rev-vdW-DF2//r²SCAN+rVV10 predicts that tetrakis(dimethylamido)hafnium adsorbed on a full inhibitor layer of trimethoxy(propyl)silane (bound by Si(nPr)(OMe)3 + H* → SiC5H13O2* + CH4O; 1.8 per nm²), less one molecule per cell, on TiN(111) ending in a complete oxygen layer at the would-be nitrogen sites, with every third O atom bonded to H (in-plane cell area 1.62 nm²) (remark: not checked against measurements) has an adsorption energy for molecular (undissociated) adsorption, negative if favorable of -0.90 eV.

HSE06-D3(BJ)//r²SCAN+rVV10 predicts that tricarbonyl(cycloheptatriene)molybdenum adsorbed on a full inhibitor layer of bis(dimethylamino)dimethylsilane (bound by SiMe2(NMe2)2 + H* → SiC4H12N* + C2H7N; 1.8 per nm²) on a-Al2O3 (7.2 OH/nm²) (in-plane cell area 1.11 nm²) (remark: not checked against measurements; one patch of a glass that a learned potential made; the slab has a lower form) has an adsorption energy for molecular (undissociated) adsorption, negative if favorable of -0.72 eV.

r²SCAN+rVV10 predicts that B2H6 adsorbed on pristine Ge(100) with tilted dimers in a p(2×2) arrangement (in-plane cell area 1.28 nm²) has an adsorption energy for molecular (undissociated) adsorption, negative if favorable of -0.38 eV.

RPBE//r²SCAN+rVV10 gives MoCl5 adsorbed on Ta(110) (clean surface) (in-plane cell area 1.23 nm²) (remark: not checked against measurements; a lower, reacted state exists) an adsorption energy for molecular (undissociated) adsorption, negative if favorable of -5.58 eV.